CdZnTe2 [I-42d] by PBEsol, with HSE06's band energies => weighted hole mobility, the mobility times the density-of-states mass to the power 3/2 66 cm²/(V s), hole mobility in the basal plane, where the crystal is tetragonal, trigonal or hexagonal 120 cm²/(V s)
SnS2 [P42/nmc] by PBEsol, with HSE06's band energies => weighted hole mobility, the mobility times the density-of-states mass to the power 3/2 85 cm²/(V s), hole mobility in the basal plane, where the crystal is tetragonal, trigonal or hexagonal 6 cm²/(V s)